Ga4N2AsSb (Pmm2) | HSE06 | lowest optical phonon at the zone centre (negative if imaginary) -110.5 cm⁻¹
Mo5RuGe2 (P-4m2, No. 115) | PBEsol | lowest optical phonon at the zone centre (negative if imaginary) 107.1 cm⁻¹
HfTiC (P4/nmm, No. 129) | PET-MAD-S 1.6 (machine-learned potential) | lowest optical phonon at the zone centre (negative if imaginary) 142.1 cm⁻¹
ordered Ta0.5Nb0.5BiP (Pm, No. 6) | PBEsol | lowest optical phonon at the zone centre (negative if imaginary) 46.89 cm⁻¹
β-indium monoselenide (P63/mmc, No. 194), uniaxial strain ∥ [0001]: +1% | LDA | lowest optical phonon at the zone centre (negative if imaginary) 21.06 cm⁻¹
LaNiCd (P-62m, No. 189) | MACE-MPA-0 (machine-learned potential) | lowest optical phonon at the zone centre (negative if imaginary) 62.64 cm⁻¹
Nb4CdGaC2 (P-6m2) | PET-MAD-S 1.6 (machine-learned potential) | lowest optical phonon at the zone centre (negative if imaginary) 69.32 cm⁻¹
Sc3In5 (Cmmm) | HSE06 | lowest optical phonon at the zone centre (negative if imaginary) 54.93 cm⁻¹
Au4Ag (I4/m, No. 87) | SevenNet-l3i5 (machine-learned potential) | lowest optical phonon at the zone centre (negative if imaginary) 59.80 cm⁻¹
BaCuSO (Pmmm, No. 47) | MACE-MPA-0 (machine-learned potential) | lowest optical phonon at the zone centre (negative if imaginary) -212.9 cm⁻¹
VCrP (P-62m, No. 189) | MACE-MPA-0 (machine-learned potential) | lowest optical phonon at the zone centre (negative if imaginary) 121.5 cm⁻¹
RbBiSTe (R3m, No. 160) | r²SCAN | lowest optical phonon at the zone centre (negative if imaginary) 47.58 cm⁻¹